Calculated properties

Formula & Symmetry & Case & Functional & d$_{min}$(W–P), q = +2 [Å] & W displacement from the ideal lattice site, charge state +2 [Å] & d$_{min}$(W–P), q = +1 [Å] & W displacement from the ideal lattice site, charge state +1 [Å] \\
\hline
InAlP2 & P-4m2 & W on In's site & r2SCAN & 2.36 & 0.02 & 2.39 & 0.01 \\